First-principles data

## Ge3Te4 [R-3m, No. 166]
r2SCAN+rVV10 results
compression modulus: 38 GPa

## Sr2GeSe2S2 [Ama2, No. 40]
r2SCAN+rVV10 results
energy separation between the two highest valence bands: 0.00 eV

## bct Sn [I4/mmm]
DFT-r2SCAN results
electric field gradient (EFG) Vzz at tin nuclei: 1.38 ×10²¹ V/m²
asymmetry parameter of the electric field gradient at Sn: 0.00

## ScZr2Bi [Cmcm, No. 63]
DFT-r2SCAN results
formation enthalpy: -0.5 eV per atom

## Ni3Pt4Sb [I4/mmm, No. 139]
DFT-r2SCAN results
closest Ni–Pt contact distance: 2.60 angstrom
closest Pt–Sb contact distance: 2.77 angstrom

## HgCr2O4 [Fd-3m, No. 227]
r2SCAN+U results
hole effective density of states (Nv) at room temperature: 1.7e+21 cm^-3
E(VB) − E(VB−1) in the spin channel of the valence-band maximum: 0.00 eV
ΔE to VB top of opposite spin: 0.90 eV

## Ni6Cu5Sb [P2/m, No. 10]
DFT-r2SCAN results
average QTAIM charge of Ni: -0.08 e
average QTAIM charge of Cu: 0.03 e
average QTAIM charge of Sb: 0.33 e

## Ba12Rh5Ag [C2/m, No. 12]
r2SCAN+rVV10 results
Ba 5p PDOS per atom integrated over occupied states: 6.0
barycentre of the filled part of the Ba 5p band referenced to the Fermi energy: -13.78 eV
Rh 4d PDOS per atom integrated over occupied states: 9.1
barycentre of the filled part of the Rh 4d band referenced to the Fermi energy: -1.53 eV
Ag 4d PDOS per atom integrated over occupied states: 9.9
barycentre of the filled part of the Ag 4d band referenced to the Fermi energy: -5.11 eV

## C15H16N2O6 [P2_1, No. 4]
r2SCAN+rVV10 results
E_hull: 296 meV atom⁻¹
cohesive energy Ec: 4.87 eV per atom
crystal density: 1.51 g/cm^3

## CePaN2Se [I4mm, No. 107]
DFT-r2SCAN results
closest Pa–N contact distance: 2.20 angstrom
closest Ce–N contact distance: 2.37 angstrom
closest Ce–Se contact distance: 3.35 angstrom

## C14H28CoNa2O20 [P-1, No. 2]
r2SCAN+U+rVV10 results
Weiss constant θ: -1.4 K

## Tl3ScPu2S6 [C2/m, No. 12]
r2SCAN+rVV10 results
E_hull: 9 meV atom⁻¹
cohesive energy Ec: 4.63 eV per atom
crystal density: 7.25 g/cm^3
formation energy E_f calculated with spin–orbit coupling (SOC): -1.490 eV per atom

## Yb2BeSi2O7 [P-421m]
DFT-r2SCAN results
Yb 5d PDOS per atom integrated over occupied states: 0.8
band center ε_5d − E_VBM of occupied Yb states: -7.81 eV
Yb 4f PDOS per atom integrated over occupied states: 13.9
band center ε_4f − E_VBM of occupied Yb states: -0.08 eV
Si 3p PDOS per atom integrated over occupied states: 0.8
band center ε_3p − E_VBM of occupied Si states: -9.29 eV

## RbAgBrF [P-6m2, No. 187]
r2SCAN+rVV10 results
V/N: 23 Å^3/atom

## Ta2NbRh9 [P4/mmm, No. 123]
DFT-r2SCAN results
size of the Nb NMR quadrupolar coupling CQ: 2.48 MHz
highest-frequency Nb NQR line: 0.413 MHz

## HfPTe [Immm, No. 71]
DFT-r2SCAN results
average QTAIM charge of Hf: 1.77 e
average QTAIM charge of P: -0.97 e
average QTAIM charge of Te: -0.80 e